- Ge impurity at the (10-12) symmetric tilt boundary with [1-210] tilt axis in hexagonal close-packed Ru, 0.69 nm² per solute atom: RPBE (remark: only its sign in r2SCAN was checked against measurements) Rice-Wang change in the work of separation per solute atom (negative if embrittling) (solute at its most stable site on either fracture surface) -1.39 eV
- Mg on the Ni site at the (011) twin boundary in MnP-type NiSi, 0.66 nm² per solute atom: DFT (PBEsol) (remark: not checked against measurements) Rice-Wang change in the work of separation per solute atom (negative if embrittling) (solute left where the cleavage finds it) -1.44 eV
- Cu substitution for Ir at the coincidence-lattice interface between IrAl(110) and O-terminated α-quartz SiO2(0001), interfacial solute density of one atom per 1.27 nm², 10:6 surface cells in coincidence at 0°, SiO2 side strained by 1.4% and -0.6%: DFT (PBEsol) (remark: the same calculation in r2SCAN missed its lab check; an idealized interface, with no sites tried inside the SiO2; the partner has distorted; the conductor would break within itself first; the fracture surfaces are metastable; the bare oxygen-rich face may have a lower form) Rice-Wang change in the work of separation per solute atom (negative if embrittling) (solute on the IrAl fracture surface) 0.17 eV
- interstitial B at the coincidence interface of tetragonal MoSi2(110) with Ti(0001), one solute atom per 0.71 nm², matched at 4:9 surface cells, rotated by 0.1°, Ti strained by 2.8% and 2.5%: DFT (PBEsol) (remark: the same calculation in r2SCAN missed its lab check; an idealized interface, with no sites tried inside the Ti; a lower, rearranged form isn't counted; the conductor would break within itself first) Rice-Wang change in the work of separation per solute atom (negative if embrittling) (solute on the MoSi2 fracture surface) 0.85 eV
- Mg at the Σ9 (221)[1-10] symmetric tilt grain boundary in fcc Rh, one solute atom per 0.87 nm²: DFT (PBEsol) (remark: only its sign in r2SCAN was checked against measurements) Rice-Wang change in the work of separation per solute atom (negative if embrittling) (solute at its most stable site on either fracture surface) -1.05 eV
- Mn in place of Al at the NiAl(110) / TaN(0001) (WC-type, Ta-terminated) coincidence interface, interfacial solute density of one atom per 1.51 nm², 13:20 surface cells in coincidence at 16.1°, TaN side strained by 1.5% and -0.6%: r2SCAN meta-GGA (remark: this method missed its lab check; an idealized interface, with no sites tried inside the TaN; the host has moments that may be an artifact; the conductor would break within itself first) Rice-Wang change in the work of separation per solute atom (negative if embrittling) (solute on the NiAl fracture surface) 0.27 eV, change in the work of separation per area (solute on the NiAl fracture surface) 0.03 J/m²
- In at the coincidence interface of Ru(0001) with β-Si3N4(0001), one solute atom per 1.58 nm², matched at 25:3 surface cells, rotated by 30°, Si3N4 strained by 2.6% and 2.6%: DFT (PBEsol) (remark: the same calculation in r2SCAN missed its lab check; an idealized interface, with no sites tried inside the Si3N4; the fracture surfaces are metastable) Rice-Wang change in the work of separation per solute atom (negative if embrittling) (solute on the Ru fracture surface) -1.01 eV
- interstitial fluorine at the Σ = 11 (113)[1-10] symmetrical tilt grain boundary in fluorite-type NiSi2, 0.72 nm² per solute atom: r2SCAN meta-GGA (remark: not checked against measurements; the cut leaves faces that lie above the crystal's plain ones) Rice-Wang change in the work of separation per solute atom (negative if embrittling) (solute left where the cleavage finds it) -0.93 eV, change in the work of separation per area (solute left where the cleavage finds it) -0.21 J/m²
- substitutional Cu_Al at the coincidence boundary between Al3Sc (111) and two graphene sheets, one solute per 0.87 nm² of interface, 3:16 surface-cell match, rotation angle 30°, graphene under 1.8% and 1.8% in-plane strain: rev-vdW-DF2 (remark: the same calculation in r2SCAN missed its lab check; an idealized interface, with no sites tried inside the graphene) Rice-Wang change in the work of separation per solute atom (negative if embrittling) (solute on the Al3Sc fracture surface) 0.02 eV
- vanadium at the coincidence-lattice interface of molybdenum (110) with the titanium-terminated (111) face of TiN, interfacial solute density of one atom per 0.98 nm², 14:13 surface cells in coincidence at 0.8°, TiN side strained by 0.2% and -2.7%: DFT (PBEsol) (remark: the same calculation in r2SCAN missed its lab check; an idealized interface, with no sites tried inside the TiN) Rice-Wang change in the work of separation per solute atom (negative if embrittling) (solute on the TiN fracture surface) 1.68 eV
- P at the Σ11 (113)[1-10] symmetric tilt grain boundary in bcc Mo, 0.99 nm² per solute atom: DFT (PBEsol) (remark: only its sign in r2SCAN was checked against measurements) Rice-Wang change in the work of separation per solute atom (negative if embrittling) (solute at its most stable site on either fracture surface) -0.68 eV
- palladium segregated at the Ru(0001)∥O-terminated α-quartz SiO2(0001) coincidence interface, interfacial solute density of one atom per 0.82 nm², 13:4 surface cells in coincidence at 13.9°, SiO2 side strained by -0.9% and -0.9%: r2SCAN meta-GGA (remark: this method missed its lab check; an idealized interface, with no sites tried inside the SiO2; the fracture surfaces are metastable; the bare oxygen-rich face may have a lower form) Rice-Wang change in the work of separation per solute atom (negative if embrittling) (solute on the Ru fracture surface) -0.13 eV, change in the work of separation per area (solute on the Ru fracture surface) -0.03 J/m²
- Re at the coincidence-lattice interface between Cu(111) and Si-terminated 3C-SiC(111), interfacial solute density of one atom per 0.72 nm², 13:9 surface cells in coincidence at 13.9°, SiC side strained by -1.4% and -1.4%: RPBE (remark: the same calculation in r2SCAN missed its lab check; an idealized interface, with no sites tried inside the SiC; the conductor would break within itself first; includes a transfer of charge that parted faces wouldn't have) Rice-Wang change in the work of separation per solute atom (negative if embrittling) (solute on the SiC fracture surface) 0.84 eV
- Zn at the coincidence interface of Ru(0001) with Ti(0001), one solute atom per 1.01 nm², matched at 16:13 surface cells, rotated by 13.9°, Ti strained by 2.2% and 2.2%: r2SCAN meta-GGA (remark: this method missed its lab check; an idealized interface, with no sites tried inside the Ti; the conductor would break within itself first) Rice-Wang change in the work of separation per solute atom (negative if embrittling) (solute on the Ru fracture surface) -0.72 eV, change in the work of separation per area (solute on the Ru fracture surface) -0.11 J/m²
- palladium at the coincidence-site-lattice interface between copper (111) and tantalum-terminated rock-salt TaN(111), interfacial solute density of one atom per 0.72 nm², 13:9 surface cells in coincidence at 13.9°, TaN side strained by -2.3% and -2.3%: RPBE (remark: the same calculation in r2SCAN missed its lab check; an idealized interface, with no sites tried inside the TaN; the partner has distorted; the conductor would break within itself first) Rice-Wang change in the work of separation per solute atom (negative if embrittling) (solute on the Cu fracture surface) 0.00 eV
- Co_Mo substitutional defect at the coincidence-site interface of tetragonal-phase MoSi2(110) and Ti-terminated TiN(111), interfacial solute density of one atom per 0.71 nm², 4:9 surface cells in coincidence at 0.1°, TiN side strained by 0.9% and 0.6%: RPBE (remark: the same calculation in r2SCAN missed its lab check; an idealized interface, with no sites tried inside the TiN; the conductor would break within itself first) Rice-Wang change in the work of separation per solute atom (negative if embrittling) (solute on the MoSi2 fracture surface) -0.48 eV